the Gd-Ni compound GdNi3 (#156) was studied in r²SCAN, where its density equals 9.70 g/cm³, its energy above competing phases equals 35 meV/atom, its cohesive energy equals 4.78 eV/atom and its states at Fermi level equals 0.80 per eV per atom.
SiB6 (#166) was studied in r²SCAN, where its density equals 2.38 g/cm³, its energy above competing phases equals 72 meV/atom, its cohesive energy equals 5.93 eV/atom and its states at Fermi level equals 0.22 per eV per atom. Experiment gives SiB6 (orthorhombic, Pnnm) a density of 2.47 g/cm³.
Within r²SCAN, lanthanum germanide (La5Ge3) (#12) is found to have a density of 6.21 g/cm³, a cohesive energy of 4.73 eV/atom and a states at Fermi level of 0.891 per eV per atom.
YMn3O5 (P63/mmc) was studied in r²SCAN, where its density equals 4.80 g/cm³, its energy above competing phases equals 25 meV/atom and its cohesive energy equals 5.62 eV/atom.
Sr2Pd2Zn (Immm) was studied in r²SCAN, where its density equals 6.27 g/cm³, its cohesive energy equals 3.26 eV/atom and its states at Fermi level equals 0.465 per eV per atom.
magnesium zirconium oxide (MgZrO3) (#148) was studied in r²SCAN, where its density equals 4.68 g/cm³, its energy above competing phases equals 70 meV/atom and its cohesive energy equals 6.55 eV/atom.
Ti11Zr3Ag2Sr16O48 (#1) was studied in r2SCANh, where its density equals 5.34 g/cm³.
Within r2SCAN+rVV10, cubic antiperovskite Ca3SiO is found to have a density of 2.66 g/cm³, an energy above competing phases of -29 meV/atom and a cohesive energy of 4.54 eV/atom.
lithium lutetium copper selenide (LiLu2CuSe4) (#6) was studied in r2SCAN+rVV10, where its density equals 6.70 g/cm³, its energy above competing phases equals 38 meV/atom and its cohesive energy equals 4.80 eV/atom.
Within r2SCAN+rVV10, GeSiS3 (#7) is found to have a density of 2.71 g/cm³, an energy above competing phases of 41 meV/atom and a cohesive energy of 4.14 eV/atom.
rubidium scandium selenide (RbSc21Se30) (#12) was studied in r²SCAN, where its density equals 4.17 g/cm³, its cohesive energy equals 5.04 eV/atom and its states at Fermi level equals 0.156 per eV per atom.
Al8Sb2Te9 (#4) was studied in r²SCAN, where its density equals 4.41 g/cm³, its energy above competing phases equals 34 meV/atom and its cohesive energy equals 3.32 eV/atom.
NbON (#123) was studied in r2SCAN+rVV10, where its density equals 5.81 g/cm³, its energy above competing phases equals 332 meV/atom, its cohesive energy equals 6.53 eV/atom and its states at Fermi level equals 0.29 per eV per atom.
Within r²SCAN, lithium barium bismuth selenide (LiBa2BiSe) (#194) is found to have a density of 5.44 g/cm³, an energy above competing phases of 13 meV/atom and a cohesive energy of 3.66 eV/atom.
Within r2SCAN+rVV10, the Ba-Nd-Bi compound Ba2Nd2Bi3 (#166) is found to have a density of 6.63 g/cm³, an energy above competing phases of 131 meV/atom and a states at Fermi level of 0.09 per eV per atom.
Mn5Si3C (#193) was studied in r²SCAN, where its density equals 6.04 g/cm³, its energy above competing phases equals 91 meV/atom, its cohesive energy equals 4.44 eV/atom and its states at Fermi level equals 0.47 per eV per atom.
Within r²SCAN, Ti2Al18Ga4NiMg2Na2O41 (#12) is found to have a density of 3.96 g/cm³, an energy above competing phases of 23 meV/atom and a cohesive energy of 6.03 eV/atom.
Within GGA-PBEsol, the Ti-Al compound Ti2Al3 (#12) is found to have a density of 3.75 g/cm³, an energy above competing phases of 25 meV/atom and a states at Fermi level of 0.68 per eV per atom.
rubidium yttrium hafnium oxide (RbYHf2O6) (#14) was studied in r²SCAN, where its density equals 7.30 g/cm³, its energy above competing phases equals 19 meV/atom and its cohesive energy equals 6.96 eV/atom.
TaNiNdCaO6 (#7) was studied in PBE0, where its density equals 7.16 g/cm³ and its energy above competing phases equals -4 meV/atom.
Within r²SCAN, LiSr2S2O9H (#144) is found to have a density of 3.39 g/cm³ and a cohesive energy of 4.81 eV/atom.
Within r²SCAN, NaAlSe2 (I-42d) is found to have a density of 3.30 g/cm³, an energy above competing phases of -61 meV/atom and a cohesive energy of 3.66 eV/atom.
silver copper iodide (AgCu3I4) (#121) was studied in r²SCAN, where its density equals 5.73 g/cm³, its energy above competing phases equals 24 meV/atom and its cohesive energy equals 2.66 eV/atom.
PdHg6Ag12Ge5S24 (#1) was studied in r2SCANh, where its density equals 5.64 g/cm³.